Simulation summary

r2SCAN+rVV10 gives Ba3Sr3As4P2 (space group No. 189) a shortest P–P distance of 2.23 Å, a shortest As–As distance of 2.61 Å, a shortest Sr–P distance of 3.16 Å and a shortest Ba–As distance of 3.24 Å. r2SCAN+rVV10 gives NaLi2ScBr6 (space group No. 5) a conduction-band density-of-states effective mass of 8.7 m_e, an effective density of states in the conduction band at 300 K of 6.4e+20 cm^-3, an energy separation to the next conduction band of 0.00 eV, an effective mass of holes of 2.3 m_e, a mh* (DOS) of 4.6 m_e and a Nv at 300 K of 2.5e+20 cm^-3.